1. MgBe2S3 (Cc): GGA-PBEsol electron effective mass 0.40 m_e
2. NaCaIrH6 (P42/mmc): TASK (remark: doubtful) electron effective mass 0.55 m_e
3. orthorhombic Al2Ga5InP2As6 (Fmm2), -3% biaxial strain in the (001) plane: GGA-PBEsol (remark: doubtful) electron effective mass 0.07 m_e
4. orthorhombic In2O3 (Cmc21), -1.5% biaxial strain in the (001) plane: HSE electron effective mass 0.31 m_e [measured: unstrained In2O3 (Ia-3): electron mass = 0.3 m_e (crystalline)]
5. monoclinic SnCdSi2O7 (C2): HSE electron effective mass 0.38 m_e
6. rhombohedral TiSiC2 (R3m), R3m order with 38% unlike pairs: rSCAN (remark: doubtful) electron effective mass 0.96 m_e
7. orthorhombic SiSe2 (Ibam), -1.5% uniaxial strain along [100]: rev-vdW-DF2 (remark: doubtful: it relaxed to a cell whose proportions differ from the given one's by over 8%) electron effective mass 0.58 m_e
8. ZnAs2Te (R3m), -0.5% biaxial strain in the (0001) plane: v2-sregTM (remark: doubtful) electron effective mass 0.34 m_e
9. ramsdellite TiO2 (Pnma), +3% uniaxial strain along [010], other dimensions held: GGA-PBEsol electron effective mass 2.44 m_e [measured: unstrained TiO2 (anatase, I41/amd): electron mass = 1 m_e (approximate)]
10. trigonal Pt2HfSe3Te3 (P31m): r²SCAN+D3(BJ) electron effective mass 0.54 m_e
11. monoclinic Cd3S2Te (Cm), +1.5% biaxial strain in the (001) plane: HSE electron effective mass 0.14 m_e
12. orthorhombic CI3F (Pnma): HSE06+D3(BJ) (remark: doubtful) electron effective mass 1.85 m_e